DFT results

3C-SiC in F-43m, Ni on Si's site, 3C polytype, charge 0, spin 1, about Cs symmetry | PBEsol on HSE06 geometries | net spin on all the C atoms: 0.94 electrons | net spin on all the Ni atoms: 0.82 electrons | net spin on all the Si atoms: 0.23 electrons